Computed values

4H-SiC, vanadium substituting for silicon complexed with a fluorine interstitial defect, 4H polytype, charge +1, spin 1/2, on the quasi-cubic site of Si, about C1 symmetry, nucleus: V with 1 F at 1.85 Å, 4 C at 1.91 to 2.14 Å and 3 Si at 2.52 to 2.57 Å, part of the defect and with the most spin; DD-PBE0 on HSE06 geometries (remark: not checked against measurements; the sign means little, as η is near 1); ⁵¹V nuclear quadrupole coupling constant (NQCC): -4.59 MHz